We ran r2SCAN on tetragonal PtPd$_{2}$Fe (space group P4/mmm) and found that its ħω_p (intraband, unscreened) is 5.73 eV, its lowest principal unscreened plasma frequency is 5.68 eV, its energy of the lowest plasmon mode is 23.28 eV, its localized surface plasmon resonance quality factor −ε$_{1}$/ε$_{2}$ at 633 nm is 0.31, its solar absorptance α$_{s}$ (opaque) is 32 % and its VLT (10 nm film) is 14 %.